DFT results

With TM, we obtain for Hf4Ir3Rh3 (#65) (superlattice with 1/1 periodicity) (remark: doubtful: it includes the strain energy of another functional's geometry) a formation energy from the elements of -0.72 eV/atom.

Calculations on anti-CdI2-type Ta2C with rVV10 yield a N(E) within ~0.4 eV of EF of 0.284 states/eV per atom.

Calculations on VB (#62) with LAK yield a N(E) within ~0.4 eV of EF of 0.273 states/eV per atom.

Calculations on HfCu (#129) with PBEsol+SOC yield a N(E) within ~0.4 eV of EF of 0.533 states/eV per atom.

Calculations on Sr2RuNbO6 (#225) with DFT (r2SCAN) yield a lattice constant a of 7.967 angstrom, a mass density of 6.112 g/cm^3, a ⟨dNN⟩ of 2.147 angstrom and a mean nearest-neighbour (NN) distance of strontium for a coordination number of 12 of 2.817 angstrom.

Calculations on a sheet of GaAlSeS with PBEsol+D3(BJ) (remark: doubtful) yield an electron affinity (EA) of 3.63 eV.

With WC, we obtain for TiNbPt2Si2 (Pmc21) (1 + 1 superlattice) (remark: doubtful: it includes the strain energy of another functional's geometry) a formation energy from the elements of -0.97 eV/atom.

Calculations on MgLa2CN (#65) (superlattice with 1/1 periodicity) with DFT (r2SCAN) yield a mass density of 5.362 g/cm^3, a ⟨dNN⟩ of 2.270 angstrom, a lattice constant a of 5.490 angstrom, a lattice constant b of 13.48 angstrom, a lattice parameter c of 5.491 angstrom and a mean nearest-neighbour (NN) distance of nitrogen for a coordination number of 6 of 2.588 angstrom.

With DFT (r2SCAN), we obtain for NbNi2 (Immm) a mass density of 9.089 g/cm^3, a ⟨dNN⟩ of 2.568 angstrom, a lattice constant a of 2.756 angstrom, a lattice constant b of 3.538 angstrom, a lattice parameter c of 7.881 angstrom and a mean nearest-neighbour (NN) distance of nickel for a coordination number of 12 of 2.627 angstrom.

With Stillinger-Weber (force field), we obtain for ZnCd5SeSTe4 (#156) (superlattice with 1/1 periodicity) a C44 of 22.39 GPa, a highest Gamma-point phonon wavenumber of the calculated cell of 339.8 cm^-1, a ν_VRH of 0.289, a longitudinal sound speed in the polycrystalline material of 3.774 km/s, a transverse sound velocity vt of the polycrystalline aggregate of 2.057 km/s and a Debye temperature derived from elastic moduli of 219.1 K.

With DFT (PBEsol), we obtain for Mg2ZnAl2 (#10) a N(E) within ~0.4 eV of EF of 0.408 states/eV per atom.

Calculations on Ca2Ag3Ga (R-3m) with DFT (PBEsol) yield a formation energy from the elements of -0.34 eV/atom.